DFT results

With transition-state theory on r2SCAN+rVV10 (no better than guessing on published processes), we obtain for the initial uptake of tetraisopropoxohafnium with no inhibitor on clean Cu(111) vs. amorphous Ta₂O₅ with 4.7 OH/nm² (precursor pressure of 10 Pa) (remark: this method missed its lab check on sticking probabilities; first steps on ideal surfaces, not a film's selectivity; one patch of a glass that a learned potential made; the slab has a lower form; this approach missed its lab check on selectivity; uptake on Cu(111) may be too high; uptake on Ta2O5 may be too high) a log10 uptake rate on Cu(111) minus log10 uptake rate on Ta₂O₅ at 350 °C of 0.0.